{"compound": "atomic Ni adsorbed on Al/Ni-terminated NiAl(110) precovered with 7.5 Al(CH3) per nm²", "system": "A = 0.94 nm²", "method": "rev-vdW-DF2", "shortest bond from adsorbate Ni to surface Al [Å]": 2.28, "shortest bond from adsorbate Ni to surface Ni [Å]": 2.58}